First-principles data

Within PET-OMat-S (machine-learned potential), CdIn₄La₄Li₃Mg₄ (P4̄3m, #215) is found to have a lowest zone-center optical phonon frequency (negative if imaginary) of 38.18 cm⁻¹.

Within DFT-PBEsol, Ag₃Cd (Pm3̄m, #221) is found to have a lowest zone-center optical phonon frequency (negative if imaginary) of 106.9 cm⁻¹.

Within DFT-PBEsol, Ba₂OPo (P4/nmm, #129) is found to have a lowest zone-center optical phonon frequency (negative if imaginary) of 32.91 cm⁻¹, a mean electronic dielectric constant ε∞ of 6.146 and a mean long-wavelength refractive index of 2.479.

Within r²SCAN+D3(BJ), C₄H₁₁NO₂Te (Pmn2₁, #31) (at 1.5 gigapascals) is found to have a lowest zone-center optical phonon frequency (negative if imaginary) of 59.60 cm⁻¹.

Within DFT-PBEsol, Sn₃Ta₂Ti₃Zr (Amm2, #38) is found to have a lowest zone-center optical phonon frequency (negative if imaginary) of 80.39 cm⁻¹.

Within optB88-vdW, LiOsSnTa (F4̄3m, #216) is found to have a lowest zone-center optical phonon frequency (negative if imaginary) of 144.6 cm⁻¹.

Al₂Ca₂Zn₅ (P4/mmm, #123) was studied in DFT (LDA), where its lowest zone-center optical phonon frequency (negative if imaginary) equals -72.07 cm⁻¹.

GaSe₂Y₃ (Immm, #71) was studied in PET-MAD-S 1.6 (machine-learned potential), where its lowest zone-center optical phonon frequency (negative if imaginary) equals 92.18 cm⁻¹.

Within PET-OMat-S (machine-learned potential), P₄Pr₅S (Immm, #71) is found to have a lowest zone-center optical phonon frequency (negative if imaginary) of 70.32 cm⁻¹.

Within MACE-MPA-0 (machine-learned potential), CdNZnZr₄ (P1̄, #2) is found to have a lowest zone-center optical phonon frequency (negative if imaginary) of 48.02 cm⁻¹.

Within PET-OMat-S (machine-learned potential), Al₆Co₅ (Immm, #71) is found to have a lowest zone-center optical phonon frequency (negative if imaginary) of 147.0 cm⁻¹.

Within SevenNet-0 (machine-learned potential), Ba₃S₄Sn (Pmm2, #25) is found to have a lowest zone-center optical phonon frequency (negative if imaginary) of 34.23 cm⁻¹.

Within SevenNet-0 (machine-learned potential), Ca₂Pt₄Si₃Ta (P4̄m2, #115) is found to have a lowest zone-center optical phonon frequency (negative if imaginary) of 45.08 cm⁻¹.

Within AM05, CaO₆PbSn₂ (P4/mmm, #123) is found to have a lowest zone-center optical phonon frequency (negative if imaginary) of -213.4 cm⁻¹.

Ga₂Hf₂O₇ (C2/m, #12) was studied in MACE-MPA-0 (machine-learned potential), where its lowest zone-center optical phonon frequency (negative if imaginary) equals -77.24 cm⁻¹.

Cd2GaBiO6 (R3) was studied in DFT-r2SCAN, where its lowest zone-center optical phonon frequency (negative if imaginary) equals 95.76 cm⁻¹.

Within PET-OMat-S (machine-learned potential), V4AlGa (Cmmm) is found to have a lowest zone-center optical phonon frequency (negative if imaginary) of 100.9 cm⁻¹.

Within HISS+SOC, Al₅PdY (P4/mmm, #123) is found to have a lowest zone-center optical phonon frequency (negative if imaginary) of 139.4 cm⁻¹.

Ba₂LaO₆Sb (R3̄, #148) was studied in DFT-PBEsol, where its lowest zone-center optical phonon frequency (negative if imaginary) equals 34.27 cm⁻¹, its mean electronic dielectric constant ε∞ equals 4.373, its mean long-wavelength refractive index equals 2.091 and its optical birefringence (extraordinary minus ordinary) equals -0.029.

Within DFT-PBEsol, Al₄CoCuNi₂ (P4mm, #99) is found to have a lowest zone-center optical phonon frequency (negative if imaginary) of 115.2 cm⁻¹.

Within DFT-HSE06, Ag7In (Fm-3m) is found to have a lowest zone-center optical phonon frequency (negative if imaginary) of 65.45 cm⁻¹.

Co₃Pu₄Y (I4/mcm, #140) was studied in DFT-r2SCAN (remark: doubtful), where its lowest zone-center optical phonon frequency (negative if imaginary) equals -35.85 cm⁻¹.

Within DFT-PBEsol, C₆CoCs₂N₆Na (Fm3̄m, #225) is found to have a lowest zone-center optical phonon frequency (negative if imaginary) of -68.98 cm⁻¹.

Within DFT-r2SCAN, Sc3In2N5 (Immm) is found to have a lowest zone-center optical phonon frequency (negative if imaginary) of 112.1 cm⁻¹, a mean electronic dielectric constant ε∞ of 8.610 and a mean long-wavelength refractive index of 2.934.